Calculated properties

## interstitial O₂ in low-density a-InGaZnO₄ (5.53 g/cm³), at a site beside a void where it rests at charge 0 as a triplet O2 molecule, with O bonded to no metal, and O bonded to no metal, Fermi level at the conduction band minimum, against O2 gas
DD-PBE0 results
remark: a learned potential made the glass; not checked against measurements, and a related check on crystals missed; without dispersion; one site in one model
defect formation energy E^f[X^q] for q = -1: -1.08 eV

## alpha-quartz SiO₂, vanadium substituting for Si, charge 0, spin 1/2, about C2 symmetry, nucleus: O with 2 Si at 1.61 Å, 3.59 Å from the atom with the most spin, mean of 2 alike
DD-PBE0 on HSE06 geometries results
isotropic ¹⁷O hyperfine constant A_iso: -0.76 MHz
¹⁷O anisotropic hfi parameter (A∥ − a)/2: -0.28 MHz
¹⁷O quadrupole coupling constant: -5.47 MHz
site spin magnetisation (Voronoi-cell integration): 0.001 electrons